H2Se adsorbed on the clean Si-Co-Si-terminated CoSi2(111) surface, coverage 0.91 per nm², intact by RPBE (remark: at best metastable, as a reacted form is lower in r2SCAN+rVV10) => shortest bond from adsorbate Se to surface Co 2.44 Å